Computed values

Compound  Case  Theory  Remark  Reaction energy (each species adsorbed separately) [eV]
dissociation of adsorbed COOH into adsorbed CO and OH on Si-terminated C49 TiSi2(021) (lattice parameters a < c < b)  -  rev-vdW-DF2  not checked against measurements  -0.77
decomposition of adsorbed RhF to Rh and F adatoms on Rh(111) precovered with 6.0 × 10¹⁴ N atoms/cm²  cell cross-section 1.01 nm^2  RPBE//rev-vdW-DF2  this method puts whole depositions too far uphill; the layer has a lower arrangement that the search missed  0.56
the reaction Ru(cyclo[C(CHCH3)CHCHCHCH])* → Ru* + cyclo[C(CHCH3)CHCHCHCH]* on Ru(0001)  -  r²SCAN+rVV10//rev-vdW-DF2  this method puts whole depositions too far uphill  -0.49
CH3CH(CH3)CH3(a) → CH3C(CH3)CH3(a) + H(a) on the Si-terminated (112) face of the tetragonal polymorph of WSi2  -  optB88-vdW//rev-vdW-DF2  not checked against measurements  -0.83